formula; system; theory; remark; result
slab model of the orthorhombic Pca21 Hf0.5Zr0.5O2 (011) surface (free-standing, 4 cation layers); polar c axis, layer-by-layer Hf/Zr ordering, coverage of 3 H2O on each face with 1 H⁺ relocated from the positive to the negative face, both per 37 Å²; PBEsol on r2SCAN+rVV10 geometries; "not checked against measurements; the bare film is only metastable"; ΔE per cell for H2O uptake by the bare film (ΔE < 0 is favorable) -9.083 eV
unsupported (100) nanosheet comprising 6 cationic layers of antipolar Pbca-ZrO2; 4 adsorbed H2O per face per 27 Å² surface unit cell, indices based on a 10.1 × 5.3 × 5.1 Å unit cell; HSE06 on r2SCAN+rVV10 geometries; "the same calculation in r2SCAN+rVV10 missed its lab check; the bare film is only metastable"; average adsorption energy E_ads per H2O molecule, referenced to the clean slab (negative if favourable) -1.000 eV